DFT results

When an O atom (bonded to 3 Ga at 1.84 to 1.96 Å) in low-density non-crystalline InGaZnO4 (mass density 4.75 g/cm³) (melt-quench model no. 6, without defects) is calculated with LAK on r2SCAN geometries (remark: such values missed their lab check; a learned potential made the glass), the ¹⁷O C_Q is 4.84 MHz.